{"formula": "α-cristobalite SiO2(101) with 4.9 NH2 per nm²", "case": "etch step (*O)3Si(NH2) + H2O(g) → (*O)3Si(OH) + NH3(g) (H2O replacing NH2), 1.63 nm² cell", "xc": "transition-state theory on rev-vdW-DF2//r2SCAN+rVV10", "remark": "r2SCAN+rVV10 missed its lab check on barriers; the surface is metastable, as it has a lower form", "log10 of the rate of crossing the barrier in s⁻¹ (from the gas at 1 Torr, per free site, 25 °C)": -11.9, "log10 of the rate of crossing the barrier in s⁻¹ (from the gas at 1 Torr, per free site, 250 °C)": -6.1, "log10 of the rate of crossing the barrier in s⁻¹ (from the gas at 1 Torr, per free site, 600 °C)": -2.9, "log10 of the rate constant of crossing the barrier in s⁻¹ (from the adsorbed state, 25 °C)": -9.1, "log10 of the rate constant of crossing the barrier in s⁻¹ (from the adsorbed state, 250 °C)": -0.2, "log10 of the rate constant of crossing the barrier in s⁻¹ (from the adsorbed state, 600 °C)": 4.5}